First-principles data

## LuH₂Cl [No. 166], with the lattice vectors of LuH₂Br
r2SCAN+D3(BJ) results
mean nearest-neighbor separation: 2.264 angstrom
average distance from the Cl site to its 7 nearest neighbors: 2.784 angstrom

## Ta₅Fe [No. 123], +2.4% (100) biaxial strain, out-of-plane dimension fixed
r²SCAN results
mean nearest-neighbor separation: 2.817 angstrom
min. Ta–1NN distance: 2.755 angstrom
longest Ta–neighbour distance in the first coordination sphere: 3.520 angstrom

## CaBiSe3 [C2/m], on the lattice of BaBiSe3
HSE06 results
mean nearest-neighbor separation: 2.711 angstrom
average distance from the Ca site to its 7 nearest neighbors: 3.341 angstrom

## YSeF [P63mc], on the lattice of BiSeF
r²SCAN results
mean nearest-neighbor separation: 2.574 angstrom
average distance from the Y site to its 3 nearest neighbors: 2.427 angstrom

## RbNa2P [Pmmn], on the lattice of CsNa2P
HSE06 results
mean nearest-neighbor separation: 3.147 angstrom
average distance from the Rb site to its 16 nearest neighbors: 4.047 angstrom

## TiNi₂Si₂ [No. 127], with the lattice vectors of MoNi₂Si₂
r²SCAN results
mean nearest-neighbor separation: 2.403 angstrom
average distance from the Ti site to its 14 nearest neighbors: 2.759 angstrom

## NaAgCdSnS₄ [No. 82], with the lattice vectors of NaAgZnSnS₄
r²SCAN results
mean nearest-neighbor separation: 2.444 angstrom
average distance from the Cd site to its 4 nearest neighbors: 2.499 angstrom

## KCd₂InSe₄ [No. 121], +3% (001) biaxial strain, out-of-plane dimension fixed
r²SCAN results
mean nearest-neighbor separation: 2.730 angstrom
min. In–1NN distance: 2.612 angstrom
longest In–neighbour distance in the first coordination sphere: 2.612 angstrom

## LiGaTe₂ [No. 156], with the lattice vectors of LiAlTe₂
r²SCAN results
mean nearest-neighbor separation: 2.757 angstrom
average distance from the Ga site to its 6 nearest neighbors: 2.841 angstrom

## ZnCdGa₄O₈ [No. 12], sheared by +2.4% between the [001] and [010] axes
r²SCAN results
mean nearest-neighbor separation: 1.928 angstrom
min. Zn–1NN distance: 2.055 angstrom
longest Zn–neighbour distance in the first coordination sphere: 2.160 angstrom

## MoPd₂ [No. 139], with the lattice vectors of TaPd₂
r²SCAN results
mean nearest-neighbor separation: 2.753 angstrom
average distance from the Mo site to its 10 nearest neighbors: 2.765 angstrom

## Ga₂S₂Te [No. 109], uniaxial ε_[100] = +3%, ε_⊥ = 0
r²SCAN results
mean nearest-neighbor separation: 2.358 angstrom
min. Te–1NN distance: 2.563 angstrom
longest Te–neighbour distance in the first coordination sphere: 2.585 angstrom

## BaCuAgGeS₃Se [No. 1], with the lattice vectors of SrCuAgGeS₃Se
PBEsol results
mean nearest-neighbor separation: 2.385 angstrom
average distance from the Ba site to its 8 nearest neighbors: 3.155 angstrom

## WMnNiAl [No. 216], sheared by +1.5% between the [001] and [110] axes
r²SCAN results
mean nearest-neighbor separation: 2.514 angstrom
min. Ni–1NN distance: 2.513 angstrom
longest Ni–neighbour distance in the first coordination sphere: 2.564 angstrom

## TiSiO₄ [No. 65], sheared by +1.5% between the [010] and [001] axes
r²SCAN results
mean nearest-neighbor separation: 1.818 angstrom
min. O–1NN distance: 1.799 angstrom
longest O–neighbour distance in the first coordination sphere: 1.997 angstrom

## Fe₂Sb₂O₇ [No. 12]
PBEsol results
remark: not the ground state
mean nearest-neighbor separation: 1.950 angstrom
unit-cell parameter a: 6.557 angstrom
unit-cell parameter b: 8.663 angstrom
c: 5.426 angstrom
lattice parameter β (conventional cell): 100.9 degrees

## W₃Mo [No. 129], with the lattice vectors of Ta₃Mo
r²SCAN results
mean nearest-neighbor separation: 2.821 angstrom
average distance from the W site to the atoms in its nearest-neighbour shell: 2.969 angstrom

## Sr₂PtPd₃ [No. 166], +1.6% (101̄0) biaxial strain, out-of-plane dimension fixed
r²SCAN results
mean nearest-neighbor separation: 2.944 angstrom
min. Sr–1NN distance: 3.249 angstrom
longest Sr–neighbour distance in the first coordination sphere: 3.460 angstrom

## MoMnFeAl [No. 99], +3.6% (100) biaxial strain, out-of-plane dimension fixed
r²SCAN results
mean nearest-neighbor separation: 2.558 angstrom
min. Al–1NN distance: 2.599 angstrom
longest Al–neighbour distance in the first coordination sphere: 3.039 angstrom

## Cs₃RbN₆Br₂ [No. 75], with the lattice vectors of Cs₃RbN₆I₂
r²SCAN results
mean nearest-neighbor separation: 2.327 angstrom
average distance from the Br site to its 18 nearest neighbors: 4.187 angstrom

## Hf4InB2P [P-6m2], on the lattice of Nb4InB2P
r²SCAN results
mean nearest-neighbor separation: 2.408 angstrom
average distance from the Hf site to the atoms in its nearest-neighbour shell: 2.383 angstrom

## Ga₃AlPAs₃ [No. 160], with the lattice vectors of In₃AlPAs₃
PBEsol results
mean nearest-neighbor separation: 2.547 angstrom
average distance from the Ga site to its 4 nearest neighbors: 2.565 angstrom

## ZnTe, sheared by +1.5% between the [110] and [001] axes
r²SCAN results
mean nearest-neighbor separation: 2.640 angstrom
min. Te–1NN distance: 2.640 angstrom
longest Te–neighbour distance in the first coordination sphere: 2.653 angstrom

## MgZn3Se2Te2 [P3m1], on the lattice of CdZn3Se2Te2
r²SCAN results
mean nearest-neighbor separation: 2.559 angstrom
average distance from the Mg site to its 4 nearest neighbors: 2.685 angstrom